DFT results

- orthorhombic HfGaCuSe3 (space group Cmcm): r²SCAN m_h* (∥ a) 0.32 m_e, effective hole mass along the crystallographic c axis 0.87 m_e, hole mass along the b-axis 2.7 m_e